Computed values

Compound & Symmetry & System & Method & Result \\
\hline
pyrochlore lutetium dititanate & #227 & -2% biaxial strain parallel to (001) & PBEsol & energy relative to the unstrained cell 12.45 meV/atom; mean in-plane stress, positive in tension -8.894 GPa \\
orthorhombic SiGe7 & #25 & -0.5% biaxial strain parallel to (001) & LDA & energy relative to the unstrained cell 0.625 meV/atom; mean in-plane stress, positive in tension -0.921 GPa \\
SnGeS4 & - & sheet, +2% uniaxial strain in its plane, at right angles to a shortest lattice vector & PET-MAD-S 1.6+D3(BJ) (machine-learned potential) & energy relative to the unstrained cell 3.190 meV/atom; uniaxial stress, positive in tension 1.389 N/m \\
rhombohedral CdZnS2 & #160 & -2% biaxial strain parallel to (0001) & optB88-vdW & energy relative to the unstrained cell 5.537 meV/atom; mean in-plane stress, positive in tension -2.079 GPa \\
monoclinic CdZnV2O7 & #5 & +1.5% biaxial strain parallel to (001) & LDA & energy relative to the unstrained cell 1.364 meV/atom; mean in-plane stress, positive in tension 1.405 GPa \\
trigonal MgZn3S3Te & #156 & +3% axial strain in the [11-20] direction & PBEsol & energy relative to the unstrained cell 4.229 meV/atom; uniaxial stress, positive in tension 2.014 GPa \\
cubic zinc thioindate (ZnIn2S4) & #227 & +1.6% axial strain in the [111] direction & PET-OMAD-S (machine-learned potential) & energy relative to the unstrained cell 1.825 meV/atom; uniaxial stress, positive in tension 1.732 GPa \\
rhombohedral ScInB2O6 & #148 & -2.4% axial strain in the [1-100] direction & PET-MAD-S 1.6 (machine-learned potential) & energy relative to the unstrained cell 4.421 meV/atom; uniaxial stress, positive in tension -5.716 GPa \\
monoclinic InBAl2As4 & #6 & -1.6% axial strain in the [100] direction & SevenNet-0 (machine-learned potential) & energy relative to the unstrained cell 1.094 meV/atom; uniaxial stress, positive in tension -0.965 GPa \\
2H delafossite copper indium oxide & - & -3.6% biaxial strain parallel to (0001) & MACE-MPA-0 (machine-learned potential) & energy relative to the unstrained cell 20.52 meV/atom; mean in-plane stress, positive in tension -6.830 GPa \\
monoclinic titanium orthosilicate (TiSiO4) & #3 & -3% axial strain in the [001] direction & r²SCAN+D3(BJ) & energy relative to the unstrained cell 1.868 meV/atom; uniaxial stress, positive in tension -1.255 GPa \\
rhombohedral Zn2HfSnO6 & #146 & +1.6% equibiaxial strain in (10-10), other strain components zero & MACE-MPA-0 (machine-learned potential) & energy relative to the unstrained cell 6.068 meV/atom; mean in-plane stress, positive in tension 5.147 GPa \\
Ba2HgZnO4 & P4/mmm & -1% biaxial strain in the (001) plane & PBE & energy relative to the unstrained cell 1.919 meV/atom; mean in-plane stress, positive in tension -1.281 GPa \\
monoclinic Ru6PdNiSi4 & #6 & -2.25% equibiaxial strain in (001), other strain components zero & MACE-MPA-0 (machine-learned potential) & energy relative to the unstrained cell 25.47 meV/atom; mean in-plane stress, positive in tension -15.26 GPa \\
ZnTe & P63mc & +1% biaxial strain in the (0001) plane & Stillinger-Weber (force field) & energy relative to the unstrained cell 1.532 meV/atom; mean in-plane stress, positive in tension 0.874 GPa \\
orthorhombic GeSi3O8 & #47 & +2.25% shear, axes [001] and [100] & PBE & energy relative to the unstrained cell 2.434 meV/atom; shear stress 4.078 GPa \\
monoclinic Tl4Ga4SSe7 & #6 & +3% equibiaxial strain in (001), other strain components zero & PET-OMat-S+D3(BJ) (machine-learned potential) & energy relative to the unstrained cell 12.55 meV/atom; mean in-plane stress, positive in tension 2.302 GPa \\
orthorhombic Y2ZrO5 & #62 & +2% axial strain in the [001] direction & PBEsol & energy relative to the unstrained cell 2.498 meV/atom; uniaxial stress, positive in tension 3.041 GPa \\
orthorhombic Ni3AgCu2Sn2 & #65 & -0.8% biaxial strain parallel to (100) & PBE & energy relative to the unstrained cell 0.857 meV/atom; mean in-plane stress, positive in tension -1.228 GPa \\
orthorhombic HfZrW2Mo2 & #44 & +2.25% equibiaxial strain in (001), other strain components zero & PET-MAD-S 1.6 (machine-learned potential) & energy relative to the unstrained cell 21.12 meV/atom; mean in-plane stress, positive in tension 7.798 GPa \\
α-SnO & P4/nmm & +0.5% biaxial strain in the (001) plane & PBE+D3(BJ) & energy relative to the unstrained cell 0.350 meV/atom; mean in-plane stress, positive in tension 0.816 GPa \\
carbon (C) & - & atomically thin sheet, biaxial strain ε∥ = +2% & GFN1-xTB (tight binding) & energy relative to the unstrained cell 29.67 meV/atom; mean in-plane stress, positive in tension 8.666 N/m \\
trigonal WMo3N4 & #156 & +0.8% biaxial strain parallel to (0001) & PET-OMat-S (machine-learned potential) & energy relative to the unstrained cell 2.860 meV/atom; mean in-plane stress, positive in tension 5.545 GPa \\
trigonal Sn2Si4C5Ge & #156 & +3% biaxial strain parallel to (0001) & PET-OMat-S (machine-learned potential) & energy relative to the unstrained cell 21.60 meV/atom; mean in-plane stress, positive in tension 7.947 GPa \\